Within DFT-HSE06, CuAlS2 [P-4m2] is found to have a calculated smallest direct gap of 2.801 eV. In the lab, CuAlS2 (chalcopyrite, I-42d) shows a band gap of 3.5 eV (298 K).

As1 Au3 Cd2 O6 [C2/m] was studied in HSE12s, where its calculated smallest direct gap equals 1.076 eV.

InAlS2Se [Cmc21] was studied in HSE06+D3, where its calculated smallest direct gap equals 2.810 eV.

Within DFT-r2SCAN, Ba2 Ca1 Ru1 Se6 [I4/m] ((001) in-plane biaxial strain of -1.2%) (remark: doubtful: the gap is so narrow that the bands may be crossed or inverted) is found to have a calculated smallest direct gap of 0.365 eV.